Our DFT code (PBE) gives the Pd(100)/MgO/NiO heterostructure at a strain of +1.5% a work function of 4.36 eV, an E_ordering of 29.8 meV, a stress in the film of -6.08 N/m and an ideal work of separation of 0.837 J m⁻². Our DFT code (r2SCAN) gives Au(100)|NiO|MgO at −0.4% strain a work function of 3.02 eV, an E_ordering of 117 meV, a stress in the film of 4.02 N/m and an ideal work of separation of 0.767 J m⁻². PBE+U predicts that NiO/MgO/Ag(100) under 0.5% compressive strain has a work function of 3.70 eV, an E_ordering of 63.2 meV, a stress in the film of -0.591 N/m and an ideal work of separation of 0.335 J m⁻². Our DFT code (r2SCAN) gives Mo(100)|MgO|MnO|MnO at −2% strain a work function of 2.34 eV, an E_ordering of 77.3 meV, a stress in the film of 1.79 N/m and an ideal work of separation of 2.40 J m⁻². Quantum ESPRESSO (ultrasoft) predicts that the Pt/Co3/Cu1 stack under −2% strain has a work function of 4.68 eV. VASP (PBE+U) gives silver (100) coated with ZnO, then MgO, then NiO (strained 0.7% in tension) a work function of 3.97 eV, an E_ordering of 44.9 meV and an ideal work of separation of 0.349 J m⁻². VASP (PBE+U) gives Ag(100)|NiO|NiO|NiO at −0.5% strain a work function of 3.52 eV, an E_ordering of 61.4 meV and an ideal work of separation of 0.456 J m⁻². VASP (PBE+U) predicts that the MnO/MgO/Au(100) heterostructure (ε = −2%) has a work function of 3.72 eV, an E_ordering of -94.0 meV, a stress in the film of -7.61 N/m and an ideal work of separation of 0.839 J m⁻².